According to PBE+D3, Ga2AlP3 (#9) (+0.75% axial strain in the [001] direction) has a calculated VBM–CBM gap of 1.59 eV.

According to DFT (PBE), ZrRuSi2 (#31) has a density of states within about 0.2 eV of the Fermi energy of 0.513 states/eV per atom.

At the DFT (PBEsol) level, L12 LiAl3 (+0.75% axial strain in the [111] direction) shows an average volume per atom of 16.2 Å³/atom.

According to LAK, ordered SrHf0.5Zr0.5O3 (#123) has a calculated Eg^dir of 4.501 eV.

At the HSE06@PBE level, cubic perovskite RbPbCl3 shows a calculated Eg^dir of 2.622 eV.

At the DFT (PBE) level, Ca2BiTaO6 (I4/m) shows a calculated VBM–CBM gap of 2.55 eV.

At the r2SCAN meta-GGA level, L12 Au3Cu (+2% strain along [001], no Poisson relaxation) (remark: without LO-TO splitting) shows a maximum zone-center phonon frequency (no LO-TO splitting) of 150 1/cm.

At the rev-vdW-DF2 level, Ge3Bi2Te6 (R3m) (+1.6% biaxial strain in the (0001) plane) shows an out-of-plane strain ε⊥ for the (0001) orientation of -1.586 %.